triclinic CsBa3Ga5Se10Cl2(11-1) in P1 was studied in r²SCAN+rVV10, where its surface energy σ equals 0.50 J m-2. trigonal MgZn4Te5 in P3m1 was studied in DFT-HSE06, where its magnetic moment per atom equals 0.00 μB per atom. tetragonal Mg2HgCdS4 in P-4m2 was studied in DFT-HSE06, where its calculated minimum direct energy gap equals 2.54 eV. CsCl-type ZrZn(100) was studied in DFT (LDA), where its surface energy σ equals 2.14 J m-2. Within r²SCAN+rVV10, the (210) surface of Pd3Se4 in Fd-3m is found to have a surface energy σ of 0.80 J m-2. Within DFT-r2SCAN, Nb5Ga in Cmmm is found to have a shear modulus of 54 GPa and a Young's modulus of 147 GPa. Within r²SCAN+rVV10, the neutral Se vacancy in rhombohedral CdAlSbSe in R3m is found to have a net moment change per monovacancy (ΔM_vac) of 0.00 Bohr magnetons. The neutral N vacancy in tetragonal TiV2N in P4/nmm (under nitrogen-rich conditions) was studied in DFT-r2SCAN, where its energy of formation equals 3.89 eV. cubic Pt7Sn(110) in Fm-3m was studied in DFT-r2SCAN, where its surface energy σ equals 1.72 J m-2. pyroxene CaZnGe2O6(010) was studied in DFT-r2SCAN, where its surface energy σ equals 0.84 J m-2. Within DFT-r2SCAN, the neutral N vacancy in rhombohedral Hf3TiN4 in R-3m (under nitrogen-rich conditions) is found to have an energy of formation of 3.31 eV. rhombohedral Y16Zr15GeO56 in R-3m was studied in DFT-r2SCAN, where its crystallographic density D_x equals 5.45 g cm⁻³, its energy relative to competing phases equals 53 meV/atom and its cohesive energy of the solid equals 7.28 eV per atom. orthorhombic Cu3PSe2S2 in Pmn21 was studied in DFT-r2SCAN, where its shear modulus equals 34 GPa and its Young's modulus equals 90 GPa. Within HSE06+D3, Hg2Sn3S8 in C2/m is found to have a calculated minimum direct energy gap of 1.75 eV, a calculated fundamental gap including spin–orbit effects of 1.60 eV, a crystallographic density D_x of 5.83 g cm⁻³ and an energy relative to competing phases of 22 meV/atom. FeRe2O8 in C2/m was studied in DFT-r2SCAN (remark: the magnetic order is undecided), where its largest atom-resolved magnetic moment equals 3.49 Bohr magnetons, its saturation magnetisation μ_0M_s equals 0.26 T, its modulus of the electron spin polarization P(E_F) equals 100 % and its energetic preference for ferromagnetism over the lowest-lying alternative ordering equals 0.0 meV per magnetic atom. hexagonal Ta3AsTe3 in P63/m was studied in DFT-PBEsol, where its incompressibility equals 85 GPa.